GaP, vanadium dopant on a gallium site, chemical potentials referenced to the elemental phases / r2SCAN with HSE06 band edges (remark: not checked against measurements) / formation energy with Fermi level in mid gap 0.63 eV / most stable charge with Fermi level in mid gap 0.00 e
monoclinic ZrO2 in P2_1/c, monoclinic, iron dopant on a zirconium site (Fe_Zr), charge 0, spin 2, about C1 symmetry, nucleus: O with 1 Fe at 2.00 Å and 3 Zr at 2.20 to 2.36 Å, 2.0 Å from the atom with the most spin / HSE06 (remark: the ground state is unsure) / isotropic ¹⁷O hyperfine coupling a -3.54 MHz / axial ¹⁷O hyperfine coupling b (A∥ = a + 2b) 2.19 MHz / quadrupole coupling eQVzz/h of ¹⁷O -4.26 MHz / field-gradient asymmetry η 0.16 / net spin on the atom (in its Voronoi cell) -0.023 electrons / net s spin on the atom (in its PAW sphere) 0.001 electrons
bare Si(001)-2×1 surface, reaction Sn (adatom) + Si (top layer) → Sn (top layer) + Si (adatom) (an adatom's exchange into the top layer), cell cross-section 2.36 nm² parallel to the surface / rev-vdW-DF2//r2SCAN+rVV10 (remark: not checked against measurements; a bare dimer is flat rather than buckled in some state) / reaction energy 0.23 eV
Cu in Fm-3m, interstitial B at the extrinsic stacking fault on (111) / PBEsol on r2SCAN geometries (remark: not checked against measurements) / segregation energy (on the lowest site in the fault, negative if bound) -0.092 eV
third intermediate in the aqueous cleavage of the Si-N bond of SiF3-NHSiH3 (a cluster model of silicon nitride) by F⁻, 3 further explicit waters, etchant at 1 mol/L, associative path; at this point: adduct / ωB97M-V/SMD//B3LYP-D4 / Si-N Wiberg bond order (bond to the leaving group) 0.40 / intrinsic atomic orbital charge on the central Si 1.96 e / intrinsic atomic orbital charge on the leaving N -0.94 e / Si-O Wiberg bond order (new bond) 0.55
amorphous Ga-Zn mixed oxide with a molar Ga-to-Zn ratio of 1:2, Zn atom (neighbours O at 1.95, 1.97, 1.97 and 1.98 Å; nearest metal Zn at 2.85 Å; 3.56 Å from the defect) at interstitial H (charge 0; as H on metal; nearest metals Zn at 1.7 Å, Zn at 1.9 Å, Ga at 2.9 Å, Zn at 3.6 Å and Ga at 3.7 Å) / LAK on r2SCAN geometries (remark: a learned potential made the glass; the structure isn't a minimum in HSE06; this form is never the stable one in HSE06) / net s spin on the atom (in its PAW sphere) -0.001 electrons / net p spin on the atom (in its PAW sphere) -0.001 electrons / net d spin on the atom (in its PAW sphere) 0.003 electrons
B32 LiZn, r2SCAN-optimized geometry / r²SCAN / mean Fermi velocity 11.3 ×10⁵ m/s
S solute atom at the [001] symmetric tilt Σ5 (310) grain boundary in face-centred cubic Ag, 1.07 nm² per solute atom / r²SCAN (remark: this method missed its lab check) / segregation energy from a substitutional site in bulk Ag (negative if bound) (most stable site) -0.56 eV